Simulation summary

Q: What does r²SCAN shifted to the HSE06 gap give for monoclinic Ba4LaRu3O12 in #8?
A: The a-axis refractive index at 589 nm is 2.57, the n (E ∥ b, λ = 589 nm) is 2.56 and the refractive index at 589 nm normal to the ab plane is 4.30.

Q: What does r²SCAN give for tetragonal La2Pt4AlSn3 in #115?
A: The average imaginary part of the interband relative permittivity (800–2500 nm) is 31.

Task: estimate the r²SCAN result for orthorhombic LaNi4Si in #65.
Answer: C11 218 GPa, C12 92.9 GPa, C13 112 GPa, C22 216 GPa, C23 120 GPa and C33 267 GPa

Q: What does r²SCAN give for rhombohedral Sc4AgIn2Ga in #166?
A: The bulk modulus K is 79 GPa.

Task: estimate the r²SCAN+rVV10 result for AuBi2 in Fm-3m.
Answer: average volume per atom 28.4 Å³ per atom

Task: estimate the HSE result for zincblende InAs.
Answer: computed smallest direct band-gap energy E_g,dir 0.43 eV, computed band gap in the presence of spin-orbit coupling 0.30 eV and computed lowest direct bandgap including spin-orbit interaction 0.30 eV
In the lab, it shows a band gap of 0.35 eV (298 K) and a band gap of 0.36 eV (zincblende, 298 K).

Q: What does r²SCAN give for Ta3MoZn8 in P3m1?
A: The imaginary part of the interband dielectric function at 0.5 eV is 46, the imaginary part of the interband dielectric function at 0.75 eV is 38, the imaginary part of the interband dielectric function at 1 eV is 36, the imaginary part of the interband dielectric function at 1.25 eV is 39, the imaginary part of the interband dielectric function at 1.5 eV is 32 and the imaginary part of the interband dielectric function at 2 eV is 22.

Q: What does r²SCAN+U shifted to the HSE06 gap give for tetragonal Ba2LaFe3O8 in #123?
A: The refractive index at 589 nm (E ⊥ c) is 2.26 and the refractive index along the c axis at 589 nm is 2.28.